Computed values

Within HSE06, Sr12Ca4BiAs3Te10 in Pm, No. 6 is found to have a calculated band gap of 0.71 eV. Within HSE06, MgZnPN3 in Cc, No. 9 is found to have a volume of 10.6 Å³ per atom. Y5AgSe8 in C2/m, No. 12 was studied in r²SCAN, where its bulk modulus equals 51 GPa. Cu2ZnAl3PS5 in P-4, No. 81 was studied in HSEsol, where its calculated least direct gap equals 2.70 eV, its density equals 3.44 g/cm³ and its energy above competing phases equals 7 meV/atom.